Simulation summary

Compound, Case, Method, Remark, Shortest bond from adsorbate Si to surface Nb [Å], Shortest bond from adsorbate H to surface Nb [Å], Longest Si-H bond length within the adsorbate [Å], Longest Si-Si bond length within the adsorbate [Å]
SiH3SiH2SiH2 adsorbed on Si-terminated NbSi2(10-12) precovered with 16.9 Nb per nm², 1.53 nm² cell, rev-vdW-DF2, the surface itself rearranges; the layer rearranges into a lower form than its reference; an adsorbed state may be short-lived; the layer is metastable, 2.58, 1.93, 1.71, 2.38